Calculated properties

* Sc$_{2}$Hf$_{5}$NbN$_{8}$ (I4/mmm, No. 139): r²SCAN theoretical band gap 0.00 eV